First-principles data

r2SCAN gives N3PSi [No. 4] a √⟨u_a²⟩ of Si at 298 K of 0.054 Å, a u_rms(Si) along b at 298 K of 0.051 Å, an rms displacement of Si along c at 298 K of 0.054 Å, a √⟨u_a²⟩ of P at 298 K of 0.051 Å, a u_rms(P) along b at 298 K of 0.049 Å and an rms displacement of P along c at 298 K of 0.050 Å. r2SCAN gives Cd3O2S [No. 9] a √⟨u_a²⟩ of S at 298 K of 0.129 Å, a u_rms(S) along b at 298 K of 0.123 Å and an rms displacement of S along c at 298 K of 0.135 Å. r2SCAN+rVV10 gives Cu2HgSnTe2S2 [C2] a √⟨u_a²⟩ of Cu at 298 K of 0.138 Å, a u_rms(Cu) along b at 298 K of 0.137 Å, an rms displacement of Cu along c at 298 K of 0.138 Å, a √⟨u_a²⟩ of Hg at 298 K of 0.139 Å, a u_rms(Hg) along b at 298 K of 0.153 Å and an rms displacement of Hg along c at 298 K of 0.157 Å. r2SCAN gives AsLa2O2PPd2 [No. 99] an rms displacement of La along c at 298 K of 0.081 Å, a 298 K rms displacement ⟨u_⊥c²⟩^(1/2) of lanthanum atoms of 0.075 Å, an rms displacement of Pd along c at 298 K of 0.115 Å, a 298 K rms displacement ⟨u_⊥c²⟩^(1/2) of palladium atoms of 0.092 Å, an rms displacement of As along c at 298 K of 0.101 Å and a 298 K rms displacement ⟨u_⊥c²⟩^(1/2) of arsenic atoms of 0.090 Å. r2SCAN predicts that Ag2O4SiZn [No. 7] has a √⟨u_a²⟩ of Ag at 298 K of 0.145 Å, a u_rms(Ag) along b at 298 K of 0.163 Å, an rms displacement of Ag along c at 298 K of 0.141 Å, a √⟨u_a²⟩ of Zn at 298 K of 0.107 Å, a u_rms(Zn) along b at 298 K of 0.107 Å and an rms displacement of Zn along c at 298 K of 0.110 Å. r2SCAN predicts that BaLaNbO6Zn [No. 1] has a √⟨u_a²⟩ of O at 298 K of 0.093 Å, a u_rms(O) along b at 298 K of 0.095 Å and an rms displacement of O along c at 298 K of 0.094 Å. r2SCAN+U gives FeV3O8 (iron vanadium oxide) [No. 8] a √⟨u_a²⟩ of Fe at 298 K of 0.065 Å, a u_rms(Fe) along b at 298 K of 0.060 Å, an rms displacement of Fe along c at 298 K of 0.072 Å, a √⟨u_a²⟩ of V at 298 K of 0.061 Å, a u_rms(V) along b at 298 K of 0.064 Å and an rms displacement of V along c at 298 K of 0.064 Å. r2SCAN predicts that C40 niobium disilicide [No. 180] has an rms displacement of Nb along c at 298 K of 0.048 Å, a 298 K rms displacement ⟨u_⊥c²⟩^(1/2) of niobium atoms of 0.048 Å, an rms displacement of Si along c at 298 K of 0.061 Å and a 298 K rms displacement ⟨u_⊥c²⟩^(1/2) of silicon atoms of 0.067 Å. r2SCAN+U predicts that CoMn2O4Si [No. 8] has a √⟨u_a²⟩ of Si at 298 K of 0.085 Å, a u_rms(Si) along b at 298 K of 0.071 Å, an rms displacement of Si along c at 298 K of 0.077 Å, a √⟨u_a²⟩ of O at 298 K of 0.096 Å, a u_rms(O) along b at 298 K of 0.092 Å and an rms displacement of O along c at 298 K of 0.096 Å. r2SCAN+rVV10 predicts that Cu2HgSe2SnTe2 [No. 5] has a √⟨u_a²⟩ of Cu at 298 K of 0.145 Å, a u_rms(Cu) along b at 298 K of 0.140 Å, an rms displacement of Cu along c at 298 K of 0.139 Å, a √⟨u_a²⟩ of Hg at 298 K of 0.145 Å, a u_rms(Hg) along b at 298 K of 0.159 Å and an rms displacement of Hg along c at 298 K of 0.162 Å. r2SCAN predicts that Cu2HgS2SiTe2 [No. 5] has a √⟨u_a²⟩ of S at 298 K of 0.095 Å, a u_rms(S) along b at 298 K of 0.101 Å and an rms displacement of S along c at 298 K of 0.101 Å. r2SCAN predicts that CdCu2S2Se2Si [No. 5] has a √⟨u_a²⟩ of Cu at 298 K of 0.131 Å, a u_rms(Cu) along b at 298 K of 0.130 Å, an rms displacement of Cu along c at 298 K of 0.130 Å, a √⟨u_a²⟩ of Cd at 298 K of 0.133 Å, a u_rms(Cd) along b at 298 K of 0.119 Å and an rms displacement of Cd along c at 298 K of 0.119 Å. r2SCAN gives Ag2S4SiSr [No. 23] a √⟨u_a²⟩ of Si at 298 K of 0.091 Å, a u_rms(Si) along b at 298 K of 0.097 Å, an rms displacement of Si along c at 298 K of 0.098 Å, a √⟨u_a²⟩ of S at 298 K of 0.105 Å, a u_rms(S) along b at 298 K of 0.111 Å and an rms displacement of S along c at 298 K of 0.121 Å. r2SCAN gives Mg2ZnRuO6 (magnesium zinc ruthenium oxide) [No. 146] an rms displacement of Mg along c at 298 K of 0.081 Å, a 298 K rms displacement ⟨u_⊥c²⟩^(1/2) of magnesium atoms of 0.077 Å, an rms displacement of Zn along c at 298 K of 0.102 Å, a 298 K rms displacement ⟨u_⊥c²⟩^(1/2) of zinc atoms of 0.079 Å, an rms displacement of Ru along c at 298 K of 0.062 Å and a 298 K rms displacement ⟨u_⊥c²⟩^(1/2) of ruthenium atoms of 0.061 Å. r2SCAN predicts that SnV4O12 (tin vanadium oxide) [No. 5] has a √⟨u_a²⟩ of Sn at 298 K of 0.079 Å, a u_rms(Sn) along b at 298 K of 0.091 Å, an rms displacement of Sn along c at 298 K of 0.104 Å, a √⟨u_a²⟩ of V at 298 K of 0.106 Å, a u_rms(V) along b at 298 K of 0.118 Å and an rms displacement of V along c at 298 K of 0.089 Å. r2SCAN predicts that AgBiCu2F8 [I422] has an rms displacement of Ag along c at 298 K of 0.133 Å, a 298 K rms displacement ⟨u_⊥c²⟩^(1/2) of silver atoms of 0.108 Å, an rms displacement of Bi along c at 298 K of 0.084 Å, a 298 K rms displacement ⟨u_⊥c²⟩^(1/2) of bismuth atoms of 0.092 Å, an rms displacement of Cu along c at 298 K of 0.097 Å and a 298 K rms displacement ⟨u_⊥c²⟩^(1/2) of copper atoms of 0.109 Å. r2SCAN predicts that As3SbSi2Zn2 [No. 5] has a √⟨u_a²⟩ of Sb at 298 K of 0.090 Å, a u_rms(Sb) along b at 298 K of 0.086 Å, an rms displacement of Sb along c at 298 K of 0.086 Å, a √⟨u_a²⟩ of As at 298 K of 0.085 Å, a u_rms(As) along b at 298 K of 0.085 Å and an rms displacement of As along c at 298 K of 0.085 Å. r2SCAN predicts that SrGeWO6 [P312] has an rms displacement of O along c at 298 K of 0.096 Å and a 298 K rms displacement ⟨u_⊥c²⟩^(1/2) of oxygen atoms of 0.088 Å. r2SCAN+rVV10 gives MgInGaSe4 [I-4] an rms displacement of Se along c at 298 K of 0.116 Å and a 298 K rms displacement ⟨u_⊥c²⟩^(1/2) of selenium atoms of 0.116 Å. r2SCAN+rVV10 gives F2OTe [No. 4] a √⟨u_a²⟩ of Te at 298 K of 0.113 Å, a u_rms(Te) along b at 298 K of 0.105 Å, an rms displacement of Te along c at 298 K of 0.110 Å, a √⟨u_a²⟩ of O at 298 K of 0.140 Å, a u_rms(O) along b at 298 K of 0.113 Å and an rms displacement of O along c at 298 K of 0.130 Å. r2SCAN predicts that O12S3TiZn [No. 161] has an rms displacement of Zn along c at 298 K of 0.094 Å, a 298 K rms displacement ⟨u_⊥c²⟩^(1/2) of zinc atoms of 0.102 Å, an rms displacement of Ti along c at 298 K of 0.068 Å, a 298 K rms displacement ⟨u_⊥c²⟩^(1/2) of titanium atoms of 0.076 Å, an rms displacement of S along c at 298 K of 0.077 Å and a 298 K rms displacement ⟨u_⊥c²⟩^(1/2) of sulfur atoms of 0.086 Å. r2SCAN gives Mg2RhIrO8 (magnesium rhodium iridium oxide) [No. 65] a √⟨u_a²⟩ of Mg at 298 K of 0.077 Å, a u_rms(Mg) along b at 298 K of 0.074 Å, an rms displacement of Mg along c at 298 K of 0.067 Å, a √⟨u_a²⟩ of Rh at 298 K of 0.054 Å, a u_rms(Rh) along b at 298 K of 0.058 Å and an rms displacement of Rh along c at 298 K of 0.053 Å. r2SCAN gives orthorhombic CDA a √⟨u_a²⟩ of Cs at 298 K of 0.177 Å, a u_rms(Cs) along b at 298 K of 0.173 Å, an rms displacement of Cs along c at 298 K of 0.142 Å, a √⟨u_a²⟩ of H at 298 K of 0.187 Å, a u_rms(H) along b at 298 K of 0.185 Å and an rms displacement of H along c at 298 K of 0.188 Å. r2SCAN+U predicts that CoV5O12 (cobalt vanadium oxide) [No. 1] has a √⟨u_a²⟩ of Co at 298 K of 0.094 Å, a u_rms(Co) along b at 298 K of 0.083 Å, an rms displacement of Co along c at 298 K of 0.082 Å, a √⟨u_a²⟩ of V at 298 K of 0.080 Å, a u_rms(V) along b at 298 K of 0.087 Å and an rms displacement of V along c at 298 K of 0.087 Å.